First-principles data

## WNbAlC (P-6m2)
SevenNet-l3i5 (machine-learned potential) results
remark: without LO-TO splitting
highest Γ-point phonon frequency: 554 cm-1

## RuCu (P-6m2)
PBEsol results
remark: without LO-TO splitting
highest Γ-point phonon frequency: 263 cm-1